With r2SCAN, we obtain for a neutral Sn vacancy in SnSi3 in C2 (32-atom cell) a mean outward shift of the defect site's first shell of neighbours of -0.727 Å and a largest shift of a host atom of 1.875 Å. Calculations on a neutral missing Ti atom (VTi) in ordered Ti₀.₅Zr₀.₅N in R3̄m, No. 166 (calculated in a cell of 28 atoms) with PBE yield a mean outward shift of the defect site's first shell of neighbours of 0.111 Å and a largest shift of a host atom of 0.121 Å. Calculations on a neutral Zn-on-Mg antisite in MgZn3O4 in Pmm2 (32-atom cell) with r2SCAN yield a mean outward shift of the defect site's first shell of neighbours of 0.016 Å and a largest shift of a host atom of 0.018 Å. Calculations on a neutral Hf vacancy in HfTaNb2N4 in Pmm2 (32-atom cell) with LDA yield a mean outward shift of the defect site's first shell of neighbours of 0.059 Å and a largest shift of a host atom of 0.080 Å. With PBEsol, we obtain for a neutral Ir vacancy in IrO2 in P42/mnm (under +0.75% of biaxial strain in the (001) plane, 24-atom cell) a mean outward shift of the defect site's first shell of neighbours of 0.101 Å and a largest shift of a host atom of 0.136 Å. Calculations on a neutral In vacancy in In2Ga2P3Sb in Cmm2 (32-atom cell) with PBEsol yield a mean outward shift of the defect site's first shell of neighbours of -0.406 Å and a largest shift of a host atom of 0.887 Å. With PBE, we obtain for a neutral Pd-on-Ni antisite (PdNi) (next to 4 Ni and 8 Pd) in Pd₂Ni₃ in I4/mmm, No. 139 (calculated in a cell of 25 atoms) a mean outward shift of the defect site's first shell of neighbours of 0.041 Å and a largest shift of a host atom of 0.055 Å. With r2SCAN, we obtain for a neutral missing Zr atom (VZr) (site 1 of 2) in Ba₄Zr₃SnO₁₂ in P4/mmm, No. 123 (calculated in a cell of 40 atoms) a mean outward shift of the defect site's first shell of neighbours of 0.086 Å and a largest shift of a host atom of 0.158 Å. Calculations on a neutral Te-on-Se antisite (TeSe) (next to 3 Nb) in NbWSe₂Te₂ in P3m1, No. 156 (calculated in a cell of 24 atoms) with PBE+D3(BJ) yield a mean outward shift of the defect site's first shell of neighbours of 0.108 Å and a largest shift of a host atom of 0.116 Å. With PBE, we obtain for a neutral Pd-on-As antisite (PdAs) (5-fold site) in SrPd₂As₂ in P4/nmm, No. 129 (calculated in a cell of 30 atoms) a mean outward shift of the defect site's first shell of neighbours of 0.249 Å and a largest shift of a host atom of 0.323 Å. Calculations on a neutral missing Sr atom (VSr) in SrAl₂Si₂ in P3̄m1, No. 164 (calculated in a cell of 30 atoms) with r2SCAN yield a mean outward shift of the defect site's first shell of neighbours of -0.025 Å and a largest shift of a host atom of 0.036 Å. With PBE, we obtain for a neutral Mo-on-Cr antisite (MoCr) in WMo₂CrN₄ in P3̄m1, No. 164 (calculated in a cell of 32 atoms) a mean outward shift of the defect site's first shell of neighbours of 0.050 Å and a largest shift of a host atom of 0.054 Å.